With PBE+U, we obtain for tetragonal BaSrCo2O5 (P4/mbm) a volume of 14.0 Å³ per atom. With r²SCAN, we obtain for monoclinic Cr2VO5 (C2/c) a volume of 9.9 Å³ per atom. With r²SCAN, we obtain for cubic Eu2AlVO6 (Fm-3m) a volume of 10.8 Å³ per atom. With HSE06, we obtain for Dion–Jacobson CsBa2Ta3O10 a volume of 15.7 Å³ per atom. Calculations on Fe2CrO3F3 (R-3) with r2SCAN+U yield a volume of 11.5 Å³ per atom. Calculations on Rb2MgF4 (Fd-3m) with r²SCAN yield a volume of 19.4 Å³ per atom. With PBE, we obtain for hexagonal Mg2NiSi (P6_3/mmc) a volume of 17.4 Å³ per atom. With r2SCAN+U, we obtain for NiInF6 (P2/c) a volume of 12.4 Å³ per atom. With r²SCAN, we obtain for rhombohedral Mg3GaN3 (R3m) a volume of 12.1 Å³ per atom. Calculations on orthorhombic Ba2TaMoO6 (Pmma) with r²SCAN yield a volume of 13.8 Å³ per atom. With r2SCAN+rVV10, we obtain for trigonal KNiAlF6 (P312) a volume of 14.0 Å³ per atom. Calculations on orthorhombic KAuSb (Cmcm) with r²SCAN yield a volume of 35.1 Å³ per atom.